Computed values

hexagonal IrBe2 [P-62m] | PBE | E_form -0.3 eV per atom
Sm2MgO2Se2 [P42/nmc] | PBE (remark: 4f moments left out) | magnetic moment 0.0 Bohr magnetons per atom
NaNiBO3 [P213] | r2SCAN+U, Reuss's bound at 300 K | r2SCAN+U Reuss bulk modulus BR at 300 K 60.9 GPa
rhombohedral TlPb2SbTe4 [R3m] | rev-vdW-DF2 | density 7.53 g cm⁻³ | signed distance to the hull of all other phases (positive above) 13 meV per atom
K3PdO3 [P-1] | r²SCAN | E_form -1.2 eV per atom
orthorhombic KCuS [Pnma] | PBEsol | V/N 29 Å3/atom
claudetite (As2O3) [P21/c] | r2SCAN+D4 | density 4.33 g cm⁻³ | signed distance to the hull of all other phases (positive above) 44 meV per atom [experiment: density = 4020 kg/m³ (monoclinic (claudetite II))]
hexagonal Zr2Be3Zn [P63/mmc] | r²SCAN | density 5.46 g cm⁻³ | signed distance to the hull of all other phases (positive above) 100 meV per atom | crystal binding energy relative to isolated atoms 4.21 eV per atom | electronic density of states at the Fermi level N(EF) 0.44 per eV per atom
rhombohedral Rb3CaAsI2 [R3m] | r²SCAN | calculated energy band gap 1.5 eV
tetragonal CsCo2Se2 [I4/mmm] | PBEsol | density 6.50 g cm⁻³ | electronic density of states at the Fermi level N(EF) 0.82 per eV per atom
orthorhombic RaBaPb2O6 [Imm2] | r²SCAN | magnetic moment 0.0 Bohr magnetons per atom
monoclinic Ta2O4ICl [C2/m] | r2SCAN+rVV10 | density 6.82 g cm⁻³ | signed distance to the hull of all other phases (positive above) 4 meV per atom | crystal binding energy relative to isolated atoms 6.38 eV per atom
Ni4Mn5O14 [P-1] | r2SCAN+U | V/N 10 Å3/atom
rhombohedral RhBO3 [R-3c] | r²SCAN | magnetic moment 0.0 Bohr magnetons per atom
cubic FeCoAl2 [Fm-3m], ISPIN = 1 | r²SCAN | bulk elastic modulus 199 GPa
tetragonal Rb2ReI2Br4 [I4/m] | r2SCAN+rVV10 | V/N 34 Å3/atom
cubic MnCoIrSi [F-43m] | r²SCAN | E_form -0.6 eV per atom
tetragonal La2MgSi2 [P4/mbm] | PBEsol | V/N 24 Å3/atom
Li2MnOSe [I4/mmm], element: Mn | r2SCAN+U (U by linear response) | r2SCAN+U band gap (on-site term only, from r2SCAN linear response) 3.41 eV
tetragonal ScCoInAl4 [P4/mmm] | r²SCAN | V/N 17 Å3/atom
tetragonal Mg2Ti3N5 [I41/a] | r²SCAN | bulk elastic modulus 235 GPa
Ba2NCl [R-3m] | HSE06 | calculated energy band gap 1.9 eV
hexagonal LaNi3P2 [P6/mmm] | r²SCAN | magnetic moment 0.0 Bohr magnetons per atom
monoclinic SrTa2V2O11 [Cm] | r²SCAN | V/N 15 Å3/atom
monoclinic BaP3 [C2/m] | r²SCAN | E_form -0.8 eV per atom
hexagonal Mg4MoO3N2 [P63/mmc] | r²SCAN | E_form -2.2 eV per atom
tetragonal KNaAu2S4 [P4/mnc] | r²SCAN | V/N 23 Å3/atom
hexagonal KScP2O6 [P63/mmc] | r²SCAN | E_form -2.7 eV per atom
rhombohedral MnTcO3 [R-3] | r2SCAN+U+rVV10 | density 5.95 g cm⁻³ | signed distance to the hull of all other phases (positive above) -12 meV per atom
Ruddlesden-Popper Sr3Fe2O6 [I4/mmm] | r2SCAN with spin-orbit coupling in second variation | r2SCAN m_orb at the site with the largest local moment 0.015 μB
tetragonal LiGaH4 [I41/a] | r²SCAN | E_form -0.1 eV per atom
tetragonal Na2CrSiO4 [P4/nmm] | r2SCAN+U | V/N 14 Å3/atom